Compound	Space group	Case	Method	Result
BaCuSi	P4/nmm	(100) surface, 8.3 Å film	rVV10	work function 3.09 eV
trigonal intermetallic Sr2Ca4La	P3m1	neutral Ca vacancy (V_Ca) (next to 6 Ca and 6 Sr), 28-atom cell	DFT (PBEsol)	density of states within about 0.4 eV of the Fermi level 1.413 states/eV per atom